crystal  case  method  remark  increase in IIR per cell, reported as one line of the same peak amplitude [km/mol]
α-cristobalite SiO2(101) with 4.9 single silanols per nm²  gain peak (mostly the O-H stretch of hydrogen-bonded OH bonded to Si; the lower in wavenumber of 2 such) in the infrared difference spectrum (after less before, reacting groups only, field normal to the surface, 20 cm-1 line width) of the step O-Hf(C5H5)(NMe2)2* → O-HfH(C5H5)(NMe2)* + MeN=CH2 (earlier: HfCp(NMe2)3 binds at O-H and loses NMe2 as HNMe2), 1.6 nm² cell  r2SCAN+rVV10  not checked against measurements; the product may have lower forms  43
OH-covered monoclinic HfO2(-111) (2.3 terminal OH nm⁻², 2.3 bridging OH nm⁻²)  gain peak (mostly the O-H stretch of hydrogen-bonded OH bonded to two Hf; the 3rd highest in wavenumber of 3 such) in the infrared difference spectrum (after less before, reacting groups only, field normal to the surface, 20 cm-1 line width) of the step O-H* + TiCl4 → O-TiCl3* + HCl, in-plane cell area of 1.3 nm²  r2SCAN+rVV10  not checked against measurements; the product may have lower forms  26
bare ruthenium (0001) substrate  gain peak (mostly the bend of CH bonded to two C and N) in the infrared difference spectrum (after less before, reacting groups only, field normal to the surface, 20 cm-1 line width) of the step SiH3(NiPr2) → SiH3* + NiPr2*, in-plane cell area of 1.0 nm²  r2SCAN+rVV10  not checked against measurements; the product may have lower forms  13
OH/Si(111) at 1 ML coverage (one OH atop each surface Si)  gain peak (mostly the antisymmetric deformation of CH3 bonded to Si) in the infrared difference spectrum (after less before, reacting groups only, field normal to the surface, 20 cm-1 line width) of the step O-H* + SiMe3(NMe2) → O-SiMe3* + HNMe2, in-plane cell area of 1.2 nm²  r2SCAN+rVV10  not checked against measurements; an idealized termination; the product may have lower forms  8.1